Simulation summary

1. gas-phase dissociative electron attachment e⁻ + TaCl4(StBu) → TaCl3(StBu) + Cl⁻: r2SCAN-D4//ωB97X-D3(BJ) (remark: not checked against measurements) thermodynamic energy threshold E_thr at 0 K 0.03 eV
2. ionizing electron–Ru(NH2)2 collision in the gas phase that yields the Ru(NH2) cation, a neutral NH2 fragment and 2 free electrons: PBE0-D3(BJ)//ωB97X-D3(BJ) (remark: not checked against measurements; a ground state's spin is unsure) thermodynamic energy threshold E_thr at 0 K 10.36 eV
3. Ir(CO)3⁺ formation from gas-phase IrH(CO)3 (e⁻ + IrH(CO)3 → Ir(CO)3⁺ + H + 2e⁻): r2SCAN-D4//ωB97X-D3(BJ) (remark: not checked against measurements) thermodynamic energy threshold E_thr at 0 K 11.20 eV
4. gas-phase dissociative ionization e⁻ + Co(CO)2(NO)(CNMe) → Co(CO)2(CNMe) + NO⁺ + 2 e⁻, CNMe: methyl isocyanide: r2SCAN-D4//ωB97X-D3(BJ) (remark: not checked against measurements) thermodynamic energy threshold E_thr at 0 K 12.18 eV